Relaxed structures from a DFT study of the gas-phase oxidative addition TaHCp2 + SiH4 → TaH2(SiH3)Cp2

They can include metastable forms and fragments. Learned potentials proposed many of the starting structures.

The reactants' complex (10 C, 15 H, 1 Si and 1 Ta atoms, triplet), relaxed in ωB97X-D3(BJ):
27
pbc="F F F"
Ta -0.207 0.421 0.281
C 0.36 0.907 2.517
H -0.367 1.358 3.191
C 0.56 -0.492 2.312
H 0.012 -1.297 2.801
C 1.624 -0.654 1.376
H 2.028 -1.599 1.017
C 2.07 0.643 1.004
H 2.864 0.86 0.291
C 1.298 1.61 1.706
H 1.412 2.691 1.643
C -1.846 -0.851 -0.903
H -1.599 -1.803 -1.37
C -1.788 0.427 -1.523
H -1.468 0.621 -2.545
C -2.205 1.41 -0.583
H -2.282 2.481 -0.765
C -2.516 0.737 0.635
H -2.879 1.205 1.55
C -2.295 -0.66 0.437
H -2.463 -1.447 1.172
H 0.733 0.816 -1.189
Si 1.782 -1.457 -2.6
H 1.101 -2.148 -1.478
H 2.861 -0.577 -2.092
H 0.803 -0.704 -3.419
H 2.407 -2.498 -3.467

An intermediate (10 C, 15 H, 1 Si and 1 Ta atoms, triplet), relaxed in ωB97X-D3(BJ):
27
pbc="F F F"
Ta 0.179 0.032 -0.126
C 1.776 -1.042 1.305
H 2.144 -2.036 1.051
C 2.307 0.191 0.821
H 3.132 0.308 0.119
C 1.553 1.242 1.423
H 1.719 2.309 1.278
C 0.648 0.652 2.363
H -0.056 1.199 2.99
C 0.786 -0.738 2.294
H 0.206 -1.472 2.852
C -1.784 -1.305 -0.599
H -1.662 -2.298 -1.031
C -1.866 -0.086 -1.331
H -1.867 0.015 -2.415
C -2.035 0.97 -0.389
H -2.147 2.027 -0.632
C -2.159 0.385 0.908
H -2.311 0.932 1.838
C -2.002 -1.006 0.78
H -2.013 -1.732 1.592
H 0.867 1.277 -1.247
Si 0.815 0.246 -2.668
H 2.267 0.38 -2.969
H 0.132 1.396 -3.352
H 1.06 -0.935 -1.376
H 0.312 -0.911 -3.482
